c-In₂O₃, In-site Bi (Bi_In), charge +1, spin 1/2, on the In site with 6 O at a mean 2.19 Å, about C2 symmetry, nucleus: In with 6 O at 2.15 to 2.20 Å, 3.89 Å from the atom with the most spin, mean of 2 alike by DD-PBE0 on HSE06 geometries -> quadrupolar coupling constant C_Q of ¹¹⁵In 154 MHz, atomic spin population (Voronoi partitioning) 0.001 electrons
GaInO₄Zn (P2/m, No. 10), Ga-site Re (Re_Ga), Ga and Zn ordered in rows, charge +2, spin 1, about Cs symmetry, nucleus: In with 6 O at 2.13 to 2.25 Å, 3.69 Å from the atom with the most spin, mean of 2 alike by HSE06 (remark: the sign means little, as η is near 1) -> quadrupolar coupling constant C_Q of ¹¹⁵In 157 MHz, η 0.95